HSE06 gives MgZr2O5 [Cmcm] an energy of formation of -3.37 eV/atom. HSE06 gives MgAu2SnO4 [C2/c] an energy of formation of -1.31 eV/atom. r2SCANh gives Cu16GaB15S32 [P-4] an energy of formation of -0.49 eV/atom. r2SCAN gives Pd7IrS8 [P-4] an energy of formation of -0.41 eV/atom. r2SCAN gives NaTi2(AsO4)3 [R-3c] an energy of formation of -2.09 eV/atom. r2SCAN gives Sc5Si4N5 [P4/mmm] an energy of formation of -1.37 eV/atom. r2SCAN gives Zn7Ga2Ge3O16 [P2] an energy of formation of -1.81 eV/atom. r2SCAN+rVV10 gives YCuS2 [Pnma] an energy of formation of -1.61 eV/atom. PBEsol gives NaCaPr6Ni16In16 [C2/m] an energy of formation of -0.31 eV/atom. r2SCAN gives KAgF2 [P63/mmc] an energy of formation of -2.02 eV/atom. r2SCAN gives Ta36AuSi17C18 [R3m] an energy of formation of -0.56 eV/atom. r2SCAN+U predicts that HgMnTeO6 [P321] has an energy of formation of -1.19 eV/atom. r2SCAN gives CaCdBe2F8 [I-4] an energy of formation of -3.45 eV/atom. r2SCAN+rVV10 gives CsRbSiTe3 [P21/c] an energy of formation of -0.80 eV/atom. r2SCAN predicts that ScCo2Si2 [P4/nmm] has an energy of formation of -0.65 eV/atom. r2SCAN+rVV10 gives NiPt17S36 [P2/m] an energy of formation of -0.43 eV/atom. r2SCAN predicts that Na2GeTeO6 [R3] has an energy of formation of -1.68 eV/atom. r2SCAN predicts that CaLu2O4 [Pnma] has an energy of formation of -3.65 eV/atom. r2SCAN predicts that Y2NiRhAs2 [Pmc21] has an energy of formation of -1.16 eV/atom. r2SCAN gives NbAsO5 [P-1] an energy of formation of -2.02 eV/atom. r2SCAN predicts that Ca7BeNb8F48 [R3m] has an energy of formation of -3.56 eV/atom. r2SCAN gives LiCa3PtO6 [R-3c] an energy of formation of -2.30 eV/atom. r2SCAN+rVV10 predicts that InGaSeS [R3m] has an energy of formation of -0.67 eV/atom. r2SCAN predicts that Bi2Hf31Ti11O88 [P1] has an energy of formation of -3.52 eV/atom. r2SCAN predicts that ZnBeO2 [Pmc21] has an energy of formation of -2.24 eV/atom. r2SCAN gives Sc2Hf8Sn2N9 [R-3m] an energy of formation of -1.71 eV/atom. r2SCAN predicts that CsCa4Nb5WO20 [P-1] has an energy of formation of -2.99 eV/atom. PBE0 predicts that Y7AlGeSi7O28 [P1] has an energy of formation of -3.22 eV/atom. r2SCAN gives SrCa(CO3)2 [Pmc21] an energy of formation of -2.45 eV/atom. r2SCAN+U gives MoO3 [P63] an energy of formation of -1.89 eV/atom. As measured, MoO3 (MoO3 type, Pnma) has a formation enthalpy of -745.6 kJ/mol (298 K). r2SCAN predicts that Ti4SiB6 [Cmmm] has an energy of formation of -0.94 eV/atom. r2SCAN+rVV10 predicts that MgBe2S3 [Cmc21] has an energy of formation of -1.34 eV/atom.